First-principles data

Calculations on InPd [P6/mmm, No. 191] with r²SCAN yield a lowest optical phonon frequency at Γ (imaginary shown as negative) of 66.86 cm^-1, a basal-plane ρe-ph at 300 K of 30.98 micro-ohm cm, an e-ph resistivity at 300 K (I ∥ c) of 4.977 micro-ohm cm, an electron-phonon interaction constant lambda of 0.324 and a 300 K electron mean free path of 12.87 nm.
With BEEF-vdW, we obtain for Sn2LaKO6 [Imm2, No. 44] a lowest optical phonon frequency at Γ (imaginary shown as negative) of -94.16 cm^-1.